DFT results

With DFT-PBEsol, we obtain for C3W2Zr2 (R3m) (under biaxial strain of -0.5% in the (0001) plane) a density of states within about 0.2 eV of the Fermi level of 0.424 states/eV per atom, an energy relative to the unstrained cell of 0.869 meV/atom and a mean in-plane stress, positive in tension of -2.355 GPa.